Computed values

wurtzite gallium mononitride, gallium-site silver, charge +1, spin 3/2, about C3v symmetry, nucleus: Ga with 4 N at 1.93 to 1.95 Å, 3.24 Å from the atom with the most spin, mean of 6 alike by PBEsol on HSE06 geometries (remark: the isotropic part lacks core polarization) => gallium-69 contact hyperfine constant -17.3 MHz, ⁶⁹Ga anisotropic hyperfine parameter b (A∥ = a + 2b) 0.90 MHz